Simulation summary

- aluminum–ligand bond scission Al(N(CH3)2)F2* → AlF2* + N(CH3)2* on Al/Rh-terminated RhAl(110): optB88-vdW//rev-vdW-DF2 (remark: the same calculation in rev-vdW-DF2 missed its lab check) activation barrier from the adsorbed reactant 0.84 eV, energy of the transition state relative to the gas-phase reactant -1.67 eV
- CH2CCHCCH* dissociation to CH2CCH* + CHC* on RuAl(100)-Al: RPBE//rev-vdW-DF2 activation barrier from the adsorbed reactant 1.18 eV, energy of the transition state relative to the gas-phase reactant -0.60 eV